DFT results

When Na on free-standing 1L h-BN with a V_B under +6% biaxial strain (tensile) is calculated with RPBE on r2SCAN+rVV10 geometries (remark: not checked against measurements; leaving the opening costs more), the barrier to pass through the sheet from where it lands is 1.78 eV.
When one Rh atom on free-standing pristine monolayer 1T-SnS2 is calculated with rev-vdW-DF2 on r2SCAN+rVV10 geometries (remark: not checked against measurements), the barrier to pass through the sheet from where it lands is 1.97 eV.
When one Fe atom on a perfect, vacancy-free 1H-MoS$_2$ ML sheet (freestanding) is calculated with r2SCAN+rVV10 (remark: not checked against measurements), the barrier to pass through the sheet from where it lands is 2.29 eV.
We ran r2SCAN+rVV10 on a single K atom on freestanding monolayer h-BN with a single B vacancy whose 3 rim atoms are exchanged for O (remark: not checked against measurements) and found that its barrier to pass through the sheet from where it lands is 6.26 eV.
When one Cs atom on free-standing monolayer h-BN with a six-atom hole (one ring) whose 6 rim atoms each carry one H is calculated with HSE06+rVV10 on r2SCAN+rVV10 geometries (remark: not checked against measurements), the barrier to pass through the sheet from where it lands is 2.81 eV.
We ran RPBE on r2SCAN+rVV10 geometries on one Ca atom on free-standing pristine monolayer h-BN (remark: not checked against measurements) and found that its barrier to pass through the sheet from where it lands is 7.58 eV.
We ran RPBE on r2SCAN+rVV10 geometries on single platinum adatom on suspended monolayer GaS without defects (remark: not checked against measurements; a trap on the path costs more to leave) and found that its barrier to pass through the sheet from where it lands is 0.94 eV.
We ran r2SCAN+rVV10 on 1H-MoSe$_2$ monolayer, free-standing, with one top-side Se point vacancy and one Al atom (remark: not checked against measurements; assumes that the spin changes freely) and found that its barrier to pass through the sheet from where it lands (from above) is 2.89 eV and its barrier to pass through the sheet from where it lands (from below) is 1.83 eV.
We ran HSE06+rVV10 on r2SCAN+rVV10 geometries on one Zr atom on free-standing monolayer 1H-MoS2 with one S vacancy in the upper face (remark: not checked against measurements) and found that its barrier to pass through the sheet from where it lands (from above) is 5.54 eV and its barrier to pass through the sheet from where it lands (from below) is 2.45 eV.
When isolated Ag atom on substrate-free 1H-WS$_2$ single layer with a through-thickness S divacancy, one S atom missing from each face at the same lateral site is calculated with RPBE on r2SCAN+rVV10 geometries (remark: not checked against measurements), the barrier to pass through the sheet from where it lands is 5.55 eV.
When an isolated Mg adatom on free-standing graphene containing a Stone-Wales defect is calculated with HSE06+rVV10 on r2SCAN+rVV10 geometries (remark: not checked against measurements), the barrier to pass through the sheet from where it lands is 5.40 eV.
We ran rev-vdW-DF2 on r2SCAN+rVV10 geometries on one W atom on free-standing monolayer 1H-MoS2 with Re in place of one Mo (remark: not checked against measurements; a trap on the path costs more to leave) and found that its barrier to pass through the sheet from where it lands is 2.57 eV.
We ran RPBE on r2SCAN+rVV10 geometries on Ta single atom + V_Se(top) in free-standing GaSe monolayer (remark: not checked against measurements; the atom pulls one of the sheet's from its place; a trap on the path costs more to leave; from below, a trap on the path costs more to leave; leaving the opening costs more) and found that its barrier to pass through the sheet from where it lands (from above) is 0.21 eV and its barrier to pass through the sheet from where it lands (from below) is 0.34 eV.
When a single Cu atom on freestanding monolayer h-BN with a single B vacancy whose 3 rim atoms are exchanged for O is calculated with r2SCAN+rVV10 (remark: not checked against measurements), the barrier to pass through the sheet from where it lands is 2.39 eV.
We ran RPBE on r2SCAN+rVV10 geometries on Nb adatom on free-standing graphene with a divacancy having 4 edge C atoms substituted by O (remark: not checked against measurements; a trap on the path costs more to leave; leaving the opening costs more) and found that its barrier to pass through the sheet from where it lands is 0.24 eV.
We ran rev-vdW-DF2 on r2SCAN+rVV10 geometries on single Pb adatom on a defect-free, free-standing h-BN monolayer (remark: not checked against measurements; assumes that the spin changes freely) and found that its barrier to pass through the sheet from where it lands is 10.08 eV.
When a lone Hf atom on free-standing graphene with a N–O alternately co-doped double vacancy (4 rim atoms substituted) is calculated with HSE06+rVV10 on r2SCAN+rVV10 geometries (remark: not checked against measurements; a trap on the path costs more to leave; leaving the opening costs more), the barrier to pass through the sheet from where it lands is 2.59 eV.
We ran HSE06+rVV10 on r2SCAN+rVV10 geometries on one Mn atom on a perfect, vacancy-free 1H-WS$_2$ ML sheet (freestanding) (remark: not checked against measurements; assumes that the spin changes freely) and found that its barrier to pass through the sheet from where it lands is 3.36 eV.
When one In atom on free-standing pristine hexagonal bilayer SiO2 is calculated with rev-vdW-DF2 on r2SCAN+rVV10 geometries (remark: not checked against measurements), the barrier to pass through the sheet from where it lands is 1.52 eV.
When single Rh atom on freestanding graphene with a H-terminated four-atom hole (one C and its three neighbours), one H on each of 6 rim atoms is calculated with RPBE on r2SCAN+rVV10 geometries (remark: not checked against measurements; leaving the opening costs more), the barrier to pass through the sheet from where it lands is 0.41 eV.
We ran HSE06+rVV10 on r2SCAN+rVV10 geometries on Cr single atom on defective free-standing 1H-MoS$_2$ monolayer with a four-atom vacancy (1 Mo + 3 neighbouring S) cut from the upper side (remark: not checked against measurements; leaving the opening costs more) and found that its barrier to pass through the sheet from where it lands (from above) is 0.26 eV and its barrier to pass through the sheet from where it lands (from below) is 0.07 eV.
We ran HSE06+rVV10 on r2SCAN+rVV10 geometries on one Ag atom on a free-standing 1H-MoS$_2$ sheet with an O impurity on one S site of the upper surface (remark: not checked against measurements) and found that its barrier to pass through the sheet from where it lands (from above) is 5.78 eV and its barrier to pass through the sheet from where it lands (from below) is 5.71 eV.
We ran RPBE on r2SCAN+rVV10 geometries on K single atom + V_S(top) + V_S(bottom), nearest pair, in free-standing 1T-PtS$_2$ monolayer (remark: not checked against measurements; the empty opening is metastable) and found that its barrier to pass through the sheet from where it lands is 3.93 eV.
We ran r2SCAN+rVV10 on single Ag atom on freestanding graphene with a H-terminated four-atom hole (one C and its three neighbours), one H on each of 6 rim atoms (remark: not checked against measurements) and found that its barrier to pass through the sheet from where it lands is 0.94 eV.
We ran r2SCAN+rVV10 on one Ni atom on a free-standing 1H-WS$_2$ sheet with an O impurity on one S site of the upper surface (remark: not checked against measurements) and found that its barrier to pass through the sheet from where it lands (from above) is 3.99 eV and its barrier to pass through the sheet from where it lands (from below) is 4.52 eV.
When one Sr atom on free-standing monolayer 1H-TaS2 with one Ta vacancy is calculated with r2SCAN+rVV10 on rev-vdW-DF2 geometries (remark: not checked against measurements; a trap on the path costs more to leave; the highest hop lies on one face, not in the crossing; noisy, as this method makes the sheet falsely magnetic), the barrier to pass through the sheet from where it lands is 0.94 eV.
We ran RPBE on r2SCAN+rVV10 geometries on one Ca atom on a perfect, vacancy-free 1H-MoS$_2$ ML sheet (freestanding) (remark: not checked against measurements; assumes that the spin changes freely) and found that its barrier to pass through the sheet from where it lands is 6.60 eV.
When Au adatom on free-standing graphene with a divacancy having 4 edge C atoms substituted by O is calculated with rev-vdW-DF2 on r2SCAN+rVV10 geometries (remark: not checked against measurements), the barrier to pass through the sheet from where it lands is 2.38 eV.
When one Al atom on free-standing graphene with a four-atom hole (one C and its three neighbours) whose 6 rim atoms each carry one H is calculated with HSE06+rVV10 on r2SCAN+rVV10 geometries (remark: not checked against measurements), the barrier to pass through the sheet from where it lands is 1.30 eV.
When Cu/1H-WSe$_2$ free-standing monolayer with two adjacent top-face Se monovacancies (one Cu atom) is calculated with HSE06+rVV10 on r2SCAN+rVV10 geometries (remark: not checked against measurements), the barrier to pass through the sheet from where it lands (from above) is 3.24 eV and the barrier to pass through the sheet from where it lands (from below) is 1.64 eV.
We ran r2SCAN+rVV10 on single Ti atom on free-standing graphene with a six-atom vacancy (one ring removed) whose 6 edge atoms are each terminated by one F (remark: not checked against measurements; a trap on the path costs more to leave) and found that its barrier to pass through the sheet from where it lands is 0.51 eV.
We ran HSE06+rVV10 on r2SCAN+rVV10 geometries on one Ni atom on free-standing monolayer 1T-ZrS2 with one S vacancy in the upper face (remark: not checked against measurements) and found that its barrier to pass through the sheet from where it lands (from above) is 1.39 eV and its barrier to pass through the sheet from where it lands (from below) is 1.96 eV.